Calculated properties

## monoclinic HfO2 (P21/c), La on Hf's site, charge -1, no free-carrier scattering, 1e20 defects/cm³, 300 K, relaxation-time approximation
HSE06 (partly with r²SCAN force constants) + T-matrix and Boltzmann transport results
remark: the same calculation in r2SCAN missed its lab check on dopants that give free carriers; the defect's scattering is probably a little low; the host's anharmonic force constants fit less well than usual
ν at 50% cumulative κL: 2.2 THz
phonon mean free path Λ corresponding to a normalized cumulative thermal conductivity of 50%: 37 nm

## InN (P63mc), Mn on In's site at the inversion domain boundary of the type IDB* on (10-10), charge -1
r2SCAN results
remark: the charge may not stay on the guest
net atomic charge of Mn from Bader analysis, site nearest the fault plane: 1.39 e
d_min(Mn–X) at the site nearest the fault plane, X = any neighboring atom: 2.069 Å
Bader charge of Mn far from the fault: 1.39 e
nearest-neighbor distance of Mn far from the fault: 2.082 Å